Calculated properties

- amorphous In-Ga-Zn-O (In:Ga:Zn = 10:1:1), O atom (bonded to 2 In and 1 Zn; 3.71 Å from the defect) at an O vacancy (charge +2; the missing O was bonded to 4 In; nearest metals In at 2.0 Å, In at 2.2 Å, In at 2.3 Å, In at 2.3 Å and Ga at 3.4 Å): HSE06 on r2SCAN geometries (remark: such values missed their lab check; a learned potential made the glass) quadrupole coupling C_Q of ¹⁷O 6.29 MHz
- H_i in a-In-Ga-Zn-O (In:Ga:Zn = 2:2:1), 168-atom cell, configuration 7: DD-PBE0 + transition-state theory with r2SCAN prefactors (remark: a learned potential made the glass; the activation energy is too high, to judge by measurements) activation energy of the defect's diffusivity (charge +1, 100 to 400 °C) 1.04 eV, log10 of the diffusivity's Arrhenius prefactor in cm²/s (charge +1, 100 to 400 °C) -1.7
- elementary step CH<sub>2</sub>C(O)CHC(CH)O* + * → CHC(O)CHC(CH)O* + H* on Ir(100): rev-vdW-DF2 (remark: not checked against measurements) reaction energy (each species adsorbed separately) -0.12 eV
- amorphous In-Ga-Zn oxide (In:Ga:Zn = 1:2:1), Zn atom (bonded to 4 O; 3.29 Å from the defect) at interstitial H (charge +1; as a hydroxyl; nearest metals Ga at 2.5 Å, In at 2.7 Å, In at 3.0 Å, Zn at 3.0 Å and Ga at 3.1 Å): DFT-r2SCAN (remark: not checked against measurements; a learned potential made the glass; without the cell's charged background, about 0.2 eV higher per unit of positive charge; with the core hole its sign may differ) initial-state Zn 1s binding-energy shift (relative to its element's mean in the defect-free film) 0.23 eV, initial-state Zn 1s binding-energy shift (relative to the same atom without the defect) 0.23 eV
- amorphous Ga-Zn oxide (Ga:Zn = 1:2), Ga atom (bonded to 4 O at 1.80 to 1.90 Å) (the higher in coupling of 2 such), defect-free, quenched sample 5: r2SCAN with semicore states (remark: such values missed their lab check; a learned potential made the glass) quadrupole coupling C_Q of ⁷¹Ga -11.7 MHz
- alpha-Al<sub>2</sub>O<sub>3</sub> (R-3c, #167), Y<sub>Al</sub>–Ge<sub>Al</sub> complex, charge 0, spin 1/2, about C3 symmetry, nucleus: O with 2 Al at 1.83 to 1.85 Å, 1 Ge at 2.12 Å and 1 Y at 2.27 Å, 2.12 Å from the atom with the most spin, mean of 3 alike: DFT-HSE06 (remark: this charge is never the stable one) principal ¹⁷O hyperfine value (smallest in size) -58.4 MHz, principal ¹⁷O hyperfine value (middle in size) -58.5 MHz, principal ¹⁷O hyperfine value (largest in size) -92.4 MHz, core-polarization part of the isotropic ¹⁷O hyperfine coupling 8.19 MHz
- WSSe bilayer (SWSe/SeWS from the bottom) at the half-way registry between AbA BcB and AbA CaC, biaxial strain of +2%, stacking sequence read from the bottom up, capital letters denote anions: DFT (LDA) (remark: not checked against measurements) energy relative to AbA BcB stacking 17.91 meV per unit cell, interlayer spacing between the facing atomic planes 3.240 Å
- GaN, v<sub>N</sub>–Mn<sub>Ga</sub> complex, minimum-energy configuration at every charge state: DFT-HSE06 (remark: not checked against measurements) lowest principal value of the elastic dipole (positive if it expands the crystal) (charge -1, Fermi level at the valence band top) -7.2 eV, middle principal value of the elastic dipole (positive if it expands the crystal) (charge -1, Fermi level at the valence band top) -2.5 eV, highest principal value of the elastic dipole (positive if it expands the crystal) (charge -1, Fermi level at the valence band top) 4.4 eV
- OH-terminated α-cristobalite SiO<sub>2</sub>(101) with 4.9 single Si-OH groups per nm², band of the C-C stretch of CH bonded to two C and Hf (mixed with the bend of CH bonded to two C and Hf; C-C stretch of CH3 bonded to C; the highest in wavenumber of 3 such; 2 modes per cell) at the reacting site after the step O-H* + Hf(MeCp)2Me(OMe) → O-Hf(MeCp)2Me* + MeOH, cell area 1.6 nm²: rev-vdW-DF2 (remark: not checked against measurements; the product may have lower forms) infrared intensity (per cell, field normal to the surface) 1.6 km/mol
- sinoite (Si<sub>2</sub>N<sub>2</sub>O), B<sub>Si</sub>–B<sub>Si</sub> complex, minimum-energy configuration at every charge state: DD-r2SCAN (remark: not checked against measurements) relaxation volume (charge -1, Fermi level at the valence band top) -16.0 Å³, relaxation volume (charge -1, Fermi level at the conduction band bottom) -26.1 Å³
- cubic Y<sub>2</sub>O<sub>3</sub> (Ia-3, #206), v<sub>O</sub>–Cl<sub>O</sub> complex, most stable configuration on the diffusion path: DFT-PBEsol (remark: a rival form or path lies close; not checked against measurements) lowest principal value of the elastic dipole (positive if it expands the crystal) (charge +1, Fermi level at the valence band top) 6.5 eV, middle principal value of the elastic dipole (positive if it expands the crystal) (charge +1, Fermi level at the valence band top) 11.5 eV, highest principal value of the elastic dipole (positive if it expands the crystal) (charge +1, Fermi level at the valence band top) 19.9 eV
- monoclinic ZrO<sub>2</sub> (P2<sub>1</sub>/c, #14), Ta<sub>Zr</sub>–Si<sub>Zr</sub> complex, charge 0, spin 1/2, about C1 symmetry, nucleus: Zr with 7 O at 2.04 to 2.28 Å, 3.47 Å from the atom with the most spin: PBEsol on HSE06 geometries (remark: this charge is never the stable one) net spin on the atom (in its Voronoi cell) 0.015 electrons
- monoclinic HfO<sub>2</sub>, W<sub>Hf</sub>–Si<sub>Hf</sub> complex, spin-polarized, total moment 1 μB at charge state -1 and 2 μB at charge state -2, not the lowest-energy structure but a metastable one at charge state -2: DD-r2SCAN (remark: may be a broken-symmetry spin state; such values missed their lab check) relaxation energy (charge -1, from the geometry of charge -2) 1.26 eV, Huang Rhys factor (charge -1, from the geometry of charge -2) 23, effective phonon energy (charge -1, along the -1/-2 configuration coordinate) 49 meV, relaxation energy (charge -2, from the geometry of charge -1) 1.06 eV, Huang Rhys factor (charge -2, from the geometry of charge -1) 21, effective phonon energy (charge -2, along the -1/-2 configuration coordinate) 44 meV
- InP, Cu<sub>In</sub> defect: r2SCAN+rVV10 with HSE06 band edges (remark: this method missed its lab check on levels) zero phonon line (hole capture at charge -2) 0.80 eV, relaxation energy (hole capture at charge -2) 0.08 eV, emission width at 300 K (hole capture at charge -2) 0.15 eV
- amorphous InGaZnO4 of low density (5.53 g/cm³), In atom (bonded to 6 O; 3.23 Å from the defect) at interstitial H (charge +1; as a hydroxyl; nearest metals In at 2.5 Å, In at 2.6 Å, Ga at 2.9 Å, In at 3.2 Å and In at 3.5 Å): HSE06 on r2SCAN geometries (remark: such values missed their lab check, which had only other elements; a learned potential made the glass) quadrupole coupling C_Q of ¹¹⁵In 212 MHz
- N<sub>2</sub>O(a) → N<sub>2</sub>(a) + O(a) on the Rh(111) surface with a preadsorbed oxygen density of 9.9 atoms/nm², surface cell area 1.01 nm²: optB88-vdW//rev-vdW-DF2 (remark: the same calculation in rev-vdW-DF2 missed its lab check on clean surfaces' barriers; the barrier may be far too high, as the path may not begin at the reactant's lowest pose; the layer rearranges into a higher form than its reference, and a lower one may exist; the search may have missed a lower arrangement of the layer; it binds differently on the clean surface) energy of the transition state less that on the clean surface, both relative to the gas 1.24 eV
- amorphous In-Ga-Zn oxide (In:Ga:Zn = 2:3:1), Ga atom (bonded to 4 O at 1.79 to 1.90 Å), defect-free, quenched sample 8: r2SCAN with semicore states (remark: such values missed their lab check; a learned potential made the glass) quadrupole coupling C_Q of ⁷¹Ga -21.6 MHz
- amorphous In-Ga-Zn-O (In:Ga:Zn = 1:3:2), Zn atom (bonded to 5 O; 3.46 Å from the defect) at an O vacancy (charge 0; the missing O was bonded to 2 Ga and 1 Zn; nearest metals Ga at 1.5 Å, Ga at 1.5 Å, Zn at 2.0 Å, Ga at 2.9 Å and Zn at 3.5 Å): DFT-r2SCAN (remark: such values missed their lab check; a learned potential made the glass; the sign means little, as η is near 1) quadrupole coupling C_Q of ⁶⁷Zn -16.9 MHz, field-gradient asymmetry η 0.99
- breaking by F⁻ in the presence of NH<sub>4</sub>⁺, in water, of the Si-Si bond of an edge SiF<sub>2</sub>-Si on a ten-atom silicon cage capped with H (a (100)-face cluster model of silicon), explicit solvation by 3 extra waters, 1 molar etchant in preassociated form, associative channel: ωB97M-V/C-PCM//B3LYP-D4 (remark: this method missed its lab check) Gibbs energy of the reactant complex relative to the separated reactants (25 °C) 19.0 kJ/mol, Gibbs energy of the first transition state relative to the separated reactants (Si-F forms, 25 °C) 26.8 kJ/mol, Gibbs energy of the first intermediate relative to the separated reactants (adduct, 25 °C) -6.9 kJ/mol, Gibbs energy of the second intermediate relative to the separated reactants (with the bond broken and a new group on the center, 25 °C) 37.5 kJ/mol, Gibbs energy of the third intermediate relative to the separated reactants (with the bond broken and a new group on the center, 25 °C) 28.6 kJ/mol, Gibbs energy of the fourth transition state relative to the separated reactants (H transfer, 25 °C) 33.7 kJ/mol
- (100) silicon with a 2×1 dimer reconstruction and every dimer atom singly H-terminated, etch step (*O)(*Si)(*SiH)SiH + HCl(g) → (*O)(*SiH)SiHCl + *SiH (HCl breaking the Si-Si back bond; O inserted in one of its back bonds), 1.18 nm² surface cell: HSE06-D3(BJ)//r2SCAN+rVV10 (remark: not checked against measurements) adsorption energy before reaction (negative if bound) -0.34 eV
- the reaction TiF4* → TiF3* + F* on Si-terminated C54-TiSi2(111) precovered with 3.7 N(CH3)2 per nm², 1.36 nm² cell: rev-vdW-DF2 (remark: this method missed its lab check on clean surfaces' barriers; the saddle has no imaginary mode on a rigid slab; the surface itself rearranges; the layer rearranges into a higher form than its reference, and a lower one may exist) activation barrier from the adsorbed reactant 0.39 eV, energy of the transition state relative to the gas-phase reactant 0.03 eV, energy of the transition state less that on the clean surface, both relative to the gas 0.08 eV
- orthorhombic perovskite PbZrO<sub>3</sub> (Pbam, #55), Li<sub>i</sub> defect, atoms exchanged with reservoirs of the pure elements: r2SCAN with HSE06 band edges (remark: a lower state may be missing; not checked against measurements) formation energy with Fermi level in mid gap -1.45 eV, most stable charge with Fermi level in mid gap 1 e
- Ti<sub>2</sub>CN (I4<sub>1</sub>/amd, #141), Pt diffusion via vacancies, ordered alloy, substitutional on the Ti site, paired with a Ti vacancy: DFT-r2SCAN (remark: not checked against measurements; activation energies built on it missed their lab check) migration barrier (in all three dimensions) 3.72 eV, top of the highest hop in which the guest moves (above the lowest guest-vacancy pair) 1.77 eV
- bare rutile SnO2(110), ordered monolayer of the alcohol C8H18O (R-OH → RO* + H*, R = octyl, H* on a surface anion), 4.66 molecules per nm², 2 per cell: rev-vdW-DF2 (remark: this kind of calculation missed its lab check; sensitive to the slab's thickness; protons moved, so the layer isn't quite the equation's product) monolayer thickness (from the uncoated surface's top atom to the molecules', not counting H) 8.6 Å
- otherwise clean GaP(110) surface, reaction In(CH3)2* → InCH3* + CH3* (decomposition of an adsorbed fragment; the group's CH3 moves to a surface Ga atom that is three or more bonds from its site, and its In atom bonds to a surface Ga atom that is three or more bonds from its site) at two bonded surface atoms (Ga-CH3 and P-In(CH3)2), 1.25 nm² surface cell: rev-vdW-DF2//r2SCAN+rVV10 (remark: not checked against measurements) reaction energy 0.21 eV, reaction energy (to the product, at the best site found) -0.74 eV
- bixbyite In2O3 (Ia-3), F on O's site next to a vacancy of In, on the In site with 6 O neighbours at a mean 2.19 Å, net spin 2 μB at charge +2 and 1 μB at charge +1: DFT-HSE06 (remark: the same atoms are lower as another defect; the carrier changes its orbital on the way; the host also self-traps holes; such barriers missed their lab check, and real ones can be far lower) Marcus capture barrier (hole capture at charge +1) 0.04 eV
- clean hexagonal La<sub>2</sub>O<sub>3</sub>(0001), C atom (bonded to H and 2 C; one of 3 alike) of intact adsorbed pyridine, adsorbate coverage of 0.83 per nm²: r2SCAN+rVV10 bond length C-H 1.08 Å, bond length C-C 1.39 Å, height above the adsorbate-free surface's top heavy atom 2.5 Å
- CH<sub>3</sub>OH(ads) → CH<sub>3</sub>O(ads) + H(ads) on Ru(10-15) with 1.2 nm⁻² of preadsorbed 2,4-dimethylpentadienyl, 1.69 nm² cell, dmpd: 2,4-dimethylpentadienyl: r2SCAN+rVV10//rev-vdW-DF2 (remark: the same calculation in rev-vdW-DF2 missed its lab check on clean surfaces' barriers) activation barrier from the adsorbed reactant 0.47 eV, reverse activation barrier from the separately adsorbed products 1.31 eV
- bilayer of SnSSe (S-Sn-Se from the bottom) on SnSSe (Se-Sn-S from the bottom) in AcB CaB stacking, stacking listed bottom to top, anions in uppercase: HSE06 on r2SCAN+rVV10 geometries (remark: not checked against measurements) valence band maximum relative to the vacuum above (at Γ) -6.587 eV, share of the valence band maximum on layer 1 from the bottom 5 %, share of the valence band maximum on layer 2 from the bottom 95 %, conduction band minimum relative to the vacuum above (at M) -4.972 eV, share of the conduction band minimum on layer 1 from the bottom 62 %, share of the conduction band minimum on layer 2 from the bottom 38 %
- cubic BAs, N<sub>i</sub> defect, most stable configuration on the diffusion path: DFT-HSE06 (remark: not checked against measurements) lowest principal value of the elastic dipole (positive if it expands the crystal) (charge +1, Fermi level at the valence band top) 2.2 eV, middle principal value of the elastic dipole (positive if it expands the crystal) (charge +1, Fermi level at the valence band top) 8.6 eV, highest principal value of the elastic dipole (positive if it expands the crystal) (charge +1, Fermi level at the valence band top) 23.8 eV
- nickel adatom on gold (111): DFT-PBEsol (remark: the same calculation in r2SCAN+rVV10 missed its lab check on metal adatoms) adsorption energy from the free atom (negative if bound) -3.576 eV
- inverse spinel Zn<sub>2</sub>SnO<sub>4</sub> (P4<sub>1</sub>22, #91), Li<sub>Zn</sub> defect, at the 4a Wyckoff position with 6 O nearest neighbours, average distance 2.12 Å: DD-RSH-CAM (remark: the carriers may be the host's own; a charge may not be stable; this method missed its lab check) highest stable charge 1 e